When triclinic SeOF<sub>2</sub> (P1) is calculated with MACE-MPA-0+D3(BJ) (machine-learned potential), the softest optical mode frequency at q = 0 (negative if unstable) is 87.65 cm^-1. When MgCdO2 (Pmmn) is calculated with LDA (remark: doubtful: it includes the strain energy of another functional's geometry), the enthalpy of formation is -2.1 eV atom⁻¹. When tetragonal AlRh<sub>2</sub>CaSi (I4mm) (pressurized to 5 GPa) is calculated with r²SCAN (remark: without LO-TO splitting), the top zone-centre optical mode is 405 cm^-1. We ran MACE-MPA-0 (machine-learned potential) on monoclinic V<sub>2</sub>NiO<sub>6</sub> (C2/m) and found that its softest optical mode frequency at q = 0 (negative if unstable) is 106.4 cm^-1. When cubic Cu<sub>4</sub>NiTa (F-43m) (in the TaPtCu<sub>4</sub> lattice) is calculated with HISS, the softest optical mode frequency at q = 0 (negative if unstable) is 75.07 cm^-1. We ran r²SCAN on cubic In<sub>4</sub>As<sub>3</sub>P (Pm-3m) and found that its density is 6.621 g/cm³, its average nearest-neighbor distance is 2.820 angstrom, its lattice parameter along the a axis is 5.639 angstrom, its mean bond length at the P site for 6-fold coordination is 2.820 angstrom and its mean bond length at the As site for 6-fold coordination is 2.820 angstrom. We ran PBEsol on Cr2SiMoC4 (P3m1) (remark: without LO-TO splitting) and found that its top zone-centre optical mode is 783 cm^-1. When Mg2PtAuGa (C2/c) is calculated with PBEsol, the enthalpy of formation is -0.6 eV atom⁻¹.